1. clean Ir(111), surface Ir atom (bonded to 9 Ir, and to C of the adsorbate; 0.2 Å above the adsorbate-free surface's top heavy atom) beside the adsorbed product of the step W(CO)6 → W(CO)5* + CO*, 0.98 nm⁻² coverage: r2SCAN ΔSCF on r2SCAN+rVV10 geometries (remark: its lab check passed, but had no case like this; the product may have lower forms) binding energy of the Ir 4f7/2 photoemission line (zero at the Fermi level, calibrated using one measured line) 61.05 eV, Ir 4f7/2 core-level shift with respect to the substrate line 0.24 eV, Ir 4f7/2 CLS in the initial-state approximation, relative to the substrate peak -0.10 eV, relaxation contribution to the Ir 4f7/2 chemical shift with respect to the substrate peak 0.34 eV